Computed values

| compound | space group | functional | remark | highest phonon wavenumber at q = 0 (without LO–TO splitting) [cm-1] |
|---|---|---|---|---|
| Ti4SbN2S | P-6m2 | MACE-MPA-0 (machine-learned potential) | without LO-TO splitting | 460 |
| Cd4Zn3S5Te2 | R3m | r²SCAN | without LO-TO splitting | 326 |